Computed values

[mTASK] MgCdSSe [No. 26], (010) face, d_slab = 21.5 Å: electron affinity = 2.89 eV